Computed values

orthorhombic CaPtPb2O6 (Cmmm), neutral Ca on the Pb site, 30-atom cell, from the pure elements | PET-OMAD-S (machine-learned potential) | formation enthalpy: -3.49 eV
SiGe2N4 (P21/m), (010) surface, 7.6 Å film | HSE06@PBE | theoretical electronic band gap: 2.26 eV
hexagonal Cs3As (P6_3cm), substitutional Sn impurity at the As site, 1 in 6 | DFT-r2SCAN | lattice parameter along the a axis: 11.01 Å | lattice constant c: 11.41 Å | mean dopant-site bond length (CN = 11): 4.068 Å | atomic volume change ΔΩ/Ω_0: 4.439 %
cubic ScNi2In (Fm-3m), substitutional Hf impurity at the Sc site, 1 in 8 | DFT-r2SCAN | lattice parameter along the a axis: 6.224 Å | mean dopant-site bond length (CN = 8): 2.662 Å | atomic volume change ΔΩ/Ω_0: 0.083 %
BaLaPd2As2 (P-3m1), neutral Ba vacancy, 24-atom cell | BEEF-vdW | density of states within about 0.4 eV of the Fermi energy: 0.644 states/eV per atom
orthorhombic Nb5VMoMn (Amm2) | SevenNet-0 (machine-learned potential) | bulk modulus B_0: 188 GPa
trigonal IrAl6Si2 (P31m) | LAK | density of states within about 0.4 eV of the Fermi energy: 0.205 states/eV per atom
Y2GeCl2, substitutional S impurity at the Cl site in a sheet, 1 in 14 | rev-vdW-DF2 (remark: doubtful: it includes the strain energy of another functional's geometry) | ΔE_sub: 0.71 eV
orthorhombic MgScMoO4 (Imma), substitutional Ta impurity at the Mo site, 12.5% Ta | DFT-r2SCAN (remark: doubtful: the cells may differ in a second way, such as a distortion that only some of them made, so their differences needn't come from the stated change) | mean dopant-site bond length (CN = 6): 2.038 Å
orthorhombic Ca2RuIrSn4 (Amm2), substitutional Cu impurity at the Ir site, 1 in 4 | SevenNet-0 (machine-learned potential) (remark: doubtful: it relaxed to a cell whose proportions differ from the given one's by over 8%) | ΔE_sub: 0.57 eV
hexagonal Zr3PdAu2Zn3 (P-62m) | DFT-PBEsol | lowest Γ-point phonon frequency excluding acoustic modes (imaginary reported as negative): 87.28 cm-1
monoclinic La2Al2SiGeO10 (C2) | SevenNet-l3i5+D3(BJ) (machine-learned potential) (remark: doubtful: the cell and its end members may not have kept one structure) | LaAlGeO5–LaAlSiO5 mixing energy (C2/c endmembers as reference): 3.806 meV/atom
monoclinic GeO2 (C2/m), (0 0 1)-oriented surface, 10.5 Å film | DFT-HSE06 | average nearest-neighbor distance: 1.852 Å | film thickness (nucleus to nucleus): 10.84 Å | minimum interatomic distance: 1.798 Å
orthorhombic ZrSnS4 (Imma), (1 1 0)-oriented surface, 5.1 Å film | rSCAN (remark: doubtful: it includes the strain energy of another functional's geometry) | surface energy per unit area: 0.40 J/m²
trigonal Rb2OsF6 (P-3m1), neutral F self-interstitial, 27-atom cell | DFT-r2SCAN | max. displacement of host atoms: 1.498 Å
rhombohedral LaYS2 (R-3m), (11-20)-oriented surface, 7.9 Å film | DFT-PBEsol | E_vac − E_F: 2.54 eV
orthorhombic Mg6S5Te (C222) | DFT-PBEsol | atomic volume: 24.1 Å3/atom
Ge7Si5 (Pm), neutral Si vacancy (site 4 of 5), 24-atom cell, Ge-rich | MS2 (remark: doubtful: it includes the strain energy of another functional's geometry) | formation enthalpy: 2.76 eV
monoclinic Mg2ZnCdS4 (Cm) | vdW-DF-C09 | theoretical electronic band gap: 2.28 eV
orthorhombic Ca2AgGa3Al4 (C222), substitutional Si impurity at the Ga site (4-fold site), 1 in 9 | DFT (LDA) | density of states within about 0.4 eV of the Fermi energy: 0.273 states/eV per atom
Pt4CuAl7 (R3m), neutral Cu-on-Al antisite (site 1 of 7), 48-atom cell, from the pure elements | DFT-r2SCAN | formation enthalpy: 1.52 eV
CrB-type VB, (1 0 0)-oriented surface, 7.5 Å film | DFT (LDA) | surface energy per unit area: 5.03 J/m²
rhombohedral InAl3As2Sb2 (R3m), (11-20)-oriented surface, 4.3 Å film | DFT-r2SCAN | surface energy per unit area: 0.52 J/m²
ThSi2-type YSi2 (I4_1/amd), substitutional Ag impurity at the Si site, 1 in 20 | rev-vdW-DF2 | density of states within about 0.4 eV of the Fermi energy: 0.408 states/eV per atom